Simulation summary

We ran rev-vdW-DF2 on Al/Co-terminated CoAl(110) with adsorbed Al(C2H5)2Cl and found that its shortest Al-Co distance (adsorbate Al, surface Co) is 2.49 Å, its shortest Al-Al bond length at the adsorbate/surface interface is 2.85 Å, its shortest Cl-Co distance (adsorbate Cl, surface Co) is 2.32 Å, its max. Al-C bond length (adsorbate) is 2.04 Å, its longest C–C bond in the adsorbed species is 1.53 Å and its Al–Cl bond length in the adsorbate is 2.38 Å.